First-principles data

In2O4Sr (No. 227), O-site H, on 1 of 16 sublattice sites by r²SCAN => substitution energy 4.86 eV